First-principles data

transition-state theory on optB88-vdW//r²SCAN+rVV10 predicts that the reaction thiophene → C4H4S* (with its ring open) on pristine Ru(0001) (1.01 nm² cell, gas at 10 Pa) (remark: r2SCAN+rVV10 missed its lab check on sticking probabilities) has a log10 of the net turnover frequency in s⁻¹ at 150 °C, neglecting competing reactions of 4.4, a log10 of the net turnover frequency in s⁻¹ at 250 °C, neglecting competing reactions of 4.4, a log10 of the net turnover frequency in s⁻¹ at 350 °C, neglecting competing reactions of 4.4 and a log10 of the net turnover frequency in s⁻¹ at 450 °C, neglecting competing reactions of 4.3. LC-ωPBE-D3(BJ)/SMD//B3LYP-D4 gives the aqueous cleavage of the B-N bond of B(OH)2-NHBH2 (a cluster model of boron nitride) by HF (3 further explicit waters, etchant at 1 mol/L, associative path) (remark: this method missed its lab check) a relative Gibbs energy of the pre-reactive complex (25 °C, separated reactants as zero) of 25.9 kJ mol⁻¹, a ΔG‡(TS1) vs. separated reactants (B–F formation + H transfer, 25 °C) of 59.1 kJ mol⁻¹, a ΔG of the first intermediate (adduct) vs. separated reactants at 25 °C of 40.3 kJ mol⁻¹, a Gibbs free energy change from the isolated reactants to the second transition state (hydrogen transfer) at 25 °C of 65.2 kJ mol⁻¹, a relative Gibbs energy of the adduct INT2 (25 °C, separated reactants as zero) of 45.0 kJ mol⁻¹ and a product-complex free energy at 25 °C, referenced to the free reactants of -11.0 kJ mol⁻¹. r²SCAN+rVV10 predicts that initially bare amorphous HfO2, after adsorbing 10.0 HBr per nm² (1.20 nm² cell) (remark: a rebuilt layer, which a real surface needn't reach; one patch of a glass that a learned potential made) has a mean QTAIM (Bader) atomic charge in the starting surface, surface O subsequently bonded to 1 added H of -1.30 e, a mean Bader charge of surface O bonded to 1 added H, after modification of -1.32 e, an initial mean bond distance to back-bonded Hf neighbors, intact bonds, for surface O that takes up 1 added H of 2.085 Å and a ⟨d(O–Hf)⟩ of the intact back bonds after modification for surface O bonded to 1 of the added H atoms of 2.236 Å. transition-state theory on rev-vdW-DF2//r²SCAN+rVV10 gives the etch step (*Si)(*SiF)SiF2 + HF(g) → (*Si)SiF3 + *SiHF (HF breaking the Si-Si chain bond; once the site has reacted with 1 F2) on F-covered Si(110) with one adatom bound to each topmost Si (1.25 nm² cell) (remark: r2SCAN+rVV10 missed its lab check on barriers) a log10(r/s⁻¹) for barrier crossing per vacant site from the gas at 1 Torr and 25 °C of -17.3, a log10(r/s⁻¹) for barrier crossing per vacant site from the gas at 1 Torr and 250 °C of -8.8, a log10(r/s⁻¹) for barrier crossing per vacant site from the gas at 1 Torr and 600 °C of -4.2, a log10 of the elementary-step rate constant in s⁻¹ from the adsorbed state at T = 25 °C of -11.1 and a log10 of the elementary-step rate constant in s⁻¹ from the adsorbed state at T = 250 °C of -1.4. transition-state theory on HSE06-D3(BJ)//r²SCAN+rVV10 predicts that MoO2Br2 adsorbed on amorphous TiO$_{2}$ surface with an OH density of 4.1 nm⁻² (1.46 nm² cell, gas at 10 Pa) (remark: not checked against measurements; one patch of a glass that a learned potential made) has a log10 of the equilibrium fractional coverage by the intact molecule at 250 °C, ignoring reactions of -2.8. PBEsol (partly with r²SCAN force constants) + T-matrix and Boltzmann transport predicts that F on O's site in ZnInGaO4 in R3m (ordered model, (1 Ga + 3 Zn)-coordinated O site, charge +1, no free-carrier scattering, 1e20 defects/cm³) (remark: the same calculation in r2SCAN missed its lab check on dopants that give free carriers; the defect's scattering is probably a little low; the real, disordered material conducts heat much less well) has an average rate of phonon scattering by defects at 0.5 THz of 0.015 ns⁻¹, an average rate of phonon scattering by defects at 1 THz of 0.33 ns⁻¹, an average rate of phonon scattering by defects at 1.5 THz of 3.5 ns⁻¹, an average rate of phonon scattering by defects at 2 THz of 61 ns⁻¹, an average rate of phonon scattering by defects at 3 THz of 32 ns⁻¹ and an average rate of phonon scattering by defects at 4 THz of 42 ns⁻¹. HSE06//r²SCAN+rVV10 predicts that (100)-(2×1) Si$_{0.5}$Ge$_{0.5}$ with a single H on each dimer atom, having adsorbed 2.4 HF per nm² (1.23 nm² cell) (remark: a rebuilt layer, which a real surface needn't reach; one random arrangement of the alloy; r2SCAN+rVV10 missed its lab check on level shifts) has a ΔV$_{vac}$ relative to the unmodified surface, referenced to the bulk-like potential in the slab interior of 0.45 eV. PBE0-D3(BJ)//ωB97X-D3(BJ) gives the gas-phase ion-pair formation e⁻ + InMe(OMe) → InMe⁺ + OCH3⁻ + e⁻ (remark: not checked against measurements) a minimum energy thermochemically required for the reaction at 0 K of 7.68 eV.